In experiments on O2 Zr1 (phase not stated), the band gap is 5.8 eV. We ran HSE06@PBE on O2 Zr1 (C2/m) and found that its computed band gap is 6.3 eV.
We ran HSE03 on SnSiO4 (Cmmm) and found that its computed band gap is 3.7 eV.